First-principles data

strained cells' levels (r²SCAN, without spin-orbit coupling) predicts that ZnBe2S3 in Cc, No. 9 has a deformation potential constant for holes of 1.9 eV. strained cells' levels (r²SCAN, without spin-orbit coupling) predicts that ZnBe4S5 in Imm2, No. 44 (temperature: 300, bands: hse06, carriers: holes, doping: 19) has a deformation potential constant for holes of 3.2 eV.